First-principles data

## ZrTiCo2Bi2 (space group P-4m2), constrained to the ZrTiCo2Sb2 lattice
r2SCAN results
remark: doubtful
εs: 28